DFT results

## Sn5Ge4Si in Cm, No. 8, neutral silicon antisite on the tin site (Si_Sn) (site 4 of 5), 30-atom cell, from the pure elements
MS1 results
remark: doubtful: it includes the strain energy of another functional's geometry
formation energy: 0.35 eV

## Zn2Zr3Hf3O2 in Cm, No. 8
r²SCAN results
calculated band gap: 0.00 eV

## TlPbRbBr6 (11-20) in P312, No. 149, 3.8 Å film
r²SCAN results
electron affinity: 4.51 eV

## SrHOI in C2/m, No. 12, strontium-site lanthanum (La_Sr), 1 in 8
GGA-PBEsol results
remark: doubtful: the moment doesn't fit the electron count, so bands are partly filled on this k-mesh
net spin moment of the cell: 0.889 μB
largest spin moment on one atom: 0.212 μB

## Ga4NiCo2Ir (11-20) in R-3m, No. 166, 10.3 Å film
r²SCAN results
mean distance to the nearest neighbour: 2.475 Å
distance between the film's outermost nuclei: 8.554 Å
shortest distance between two atoms: 2.428 Å

## CuFrO (100) in Cmcm, No. 63, 15.2 Å film
LDA results
ionization energy: 2.72 eV

## PtTa in Pmma, No. 51, neutral platinum antisite on the tantalum site (Pt_Ta) (site 1 of 2), 24-atom cell
GGA-PBEsol results
density of states within about 0.4 eV of the Fermi level: 0.621 states/eV per atom

## ScMgS2 (11-20) in R-3m, No. 166, 5.4 Å film
WC results
work function: 2.93 eV

## magnesium cyanamide in P63/mmc, No. 194, carbon-site boron (B_C), 12.5% B
LDA results
remark: doubtful
net spin moment of the cell: 0.322 μB
largest spin moment on one atom: 0.124 μB

## Pb8S4Se3Te in P-1, neutral Pb vacancy (site 3 of 4), 32-atom cell, from the pure elements
GGA-PBEsol results
formation energy: 2.25 eV

## AgLaSeSO8 in P3m1, No. 156
HSE results
median energy of the optical transitions: 12.40 eV

## Mg2SiO4 in P-3m1, Ta substituting for Mg (site 1 of 2), 1 in 8
DD-r2SCANH results
calculated widest gap near the Fermi level: 5.029 eV
calculated gap between filled and empty levels: 3.034 eV
net spin moment of the cell: 3 μB
largest spin moment on one atom: 2.083 μB
measured: undoped Mg2SiO4 (forsterite, Pnma): band gap 7.8 eV

## TaSn2TiSe6S2 in Pm, No. 6
LDA results
remark: doubtful: it includes the strain energy of another functional's geometry
energy of mixing from TiSn2TaS8 and TiSn2TaSe8 in the P2/m structure: -8.135 meV/atom

## Co4HfY in F-43m, No. 216, neutral hafnium antisite on the yttrium site (Hf_Y), 24-atom cell
r²SCAN results
remark: doubtful: two programs disagree under PBEsol
net spin moment of the cell: 15.44 μB

## Y2Sb (100) in P4/nmm, No. 129, 8.8 Å film
r2SCAN+SOC results
remark: doubtful: it includes the strain energy of another functional's geometry
surface energy: 1.02 J/m²

## Au2Nb3Zr3 in R32, No. 155
HSE results
remark: doubtful: it includes the strain energy of another functional's geometry
energy of mixing from Nb3Au and Zr3Au in the Pm-3n structure: -22.64 meV/atom